compound & case & method & remark & result \\
\hline
V_O + 2 F near the a-SiO$_{2}$/a-InGaZnO$_{4}$ interface & 6.3 Å into the amorphous InGaZnO4 from interface 2 & HISS & one site in one model; its depth differs with its charge; not checked against measurements & E$_{bind}$(2 F) referenced to free atoms, positive for binding, q = 0 for both initial and final states 10.10 eV \\
O vacancy with 2 F atoms added near the interface between GeO$_{2}$ and Ge(001) & 0.4 Å into the amorphous GeO2 from interface 1 & HSE06 & one site in one model; not checked against measurements & E$_{bind}$(2 F) referenced to free atoms, positive for binding, q = 0 for both initial and final states 8.57 eV; binding energy vs. 2 free F atoms (bound if > 0), Fermi energy at the valence-band maximum of Ge 8.57 eV; energy released on binding 2 free F atoms, E$_{F}$ at mid-gap of Ge 8.57 eV; energy gained on binding 2 isolated fluorine atoms, Fermi level at the CBM of Ge 8.57 eV \\
O vacancy with 2 F atoms added near the interface between Al$_{2}$O$_{3}$ and Si(001) & 0.2 Å into the amorphous Al2O3 from interface 1, the upper (001) face of Si against Al2O3 & r²SCAN & one site in one model; not checked against measurements & E$_{bind}$(2 F) referenced to free atoms, positive for binding, q = 0 for both initial and final states 9.90 eV; binding energy vs. 2 free F atoms (bound if > 0), Fermi energy at the valence-band maximum of Si 9.90 eV; energy released on binding 2 free F atoms, E$_{F}$ at mid-gap of Si 9.90 eV; energy gained on binding 2 isolated fluorine atoms, Fermi level at the CBM of Si 9.90 eV \\